Q: What does DFT (PBEsol) give for Ca6SnGeO2 (space group Pmma) (superlattice with a 2 + 2 repeat)?
A: The cell volume per atom is 21.2 Å^3/atom.

Task: estimate the PET-OMAD-S (machine-learned potential) result for LaScPd2Ga2 (space group P-3m1).
Answer: cell volume per atom 19.5 Å^3/atom

Task: estimate the DFT (r2SCAN) result for BaSrSe4Te2 (space group P2_1) (superlattice with a 2 + 2 repeat).
Answer: cell volume per atom 29.2 Å^3/atom

Q: What does DFT (PBEsol) give for MnWP2 (space group P63/mmc)?
A: The cell volume per atom is 13.2 Å^3/atom.

Q: What does r²SCAN+rVV10 give for TiNb (space group P-6m2) (superlattice with a 3 + 3 repeat)?
A: The cell volume per atom is 17.7 Å^3/atom.

Q: What does PBEsol+D3(BJ) give for KGaOTe (space group Pmm2)?
A: The cell volume per atom is 24.2 Å^3/atom.

Task: estimate the DFT (PBEsol) result for Sc2Hf4AsP (space group Amm2) (1 + 1 superlattice).
Answer: cell volume per atom 19.4 Å^3/atom

Task: estimate the DFT (r2SCAN) result for Nb2Cd3Ir3 (space group R-3m) (superlattice with a 2 + 2 repeat).
Answer: cell volume per atom 17.0 Å^3/atom

Task: estimate the PET-MAD-S 1.6 (machine-learned potential) result for Ta3Te (space group Pm-3n).
Answer: cell volume per atom 18.2 Å^3/atom

Task: estimate the DFT (r2SCAN) result for SrYO2Br (space group I4mm).
Answer: cell volume per atom 21.2 Å^3/atom

Q: What does DFT (r2SCAN) give for SrCaVO3 (space group P2/m) (superlattice with a 1 + 1 repeat) (remark: not the ground state)?
A: The cell volume per atom is 13.3 Å^3/atom.

Task: estimate the EAM (force field) result for MoNi3Cu2Pd2 (space group Pm) (superlattice with a 2 + 2 repeat).
Answer: cell volume per atom 13.1 Å^3/atom

Q: What does PET-OMat-S (machine-learned potential) give for L21 MnCo2Ge?
A: The cell volume per atom is 11.8 Å^3/atom.

Task: estimate the PET-OMat-S (machine-learned potential) result for MnAlB (space group C2/m).
Answer: cell volume per atom 10.5 Å^3/atom

Q: What does DFT (r2SCAN) give for HfFeIr2Co2AlGa (space group Pm) (2 + 2 superlattice)?
A: The cell volume per atom is 13.8 Å^3/atom.

Q: What does DFT (PBEsol) give for PdPtSe4 (space group Pca2_1) (superlattice with a 2 + 2 repeat)?
A: The cell volume per atom is 19.3 Å^3/atom.